Simulation summary

1. ZrO2 in the tetragonal P42/nmc phase with 12.5% titanium substitution on the cation sublattice, polar-phase (001) in-plane lattice, ε∥ = +2%, this phase in its lowest-energy epitaxial orientation, single quasirandom Zr28Ti4O64 supercell: r²SCAN+rVV10 (remark: the tetragonal cell is distorted, and is tetragonal only on average) volume/cation 34.44 Å3, mean in-plane stress (tensile positive) 4.5 GPa
2. antipolar orthorhombic Pbca Hf0.25Zr0.75O2 with 4.69% uncompensated O vacancies on the O sites, no applied stress, one SQS realization with cell contents Zr24Hf8O61: r²SCAN+rVV10 volume/cation 33.26 Å3